First-principles data

HSE06 (partly with r2SCAN force constants) + T-matrix and Boltzmann transport predicts that Ru on Si's site in 3C-SiC (space group F-43m) (neutral, 1e20 defects/cm³) (remark: the same calculation in r2SCAN missed its lab check; may not be converged in the phonon mesh; from a small supercell, whose images affect the defect strongly) has a κ_ph at 300 K for a 20 nm phonon-boundary scattering length of 31.6 W/(m K), a κ_ph at 300 K for a 100 nm phonon-boundary scattering length of 71.2 W/(m K) and a κ_ph at 300 K for a 1000 nm phonon-boundary scattering length of 117 W/(m K).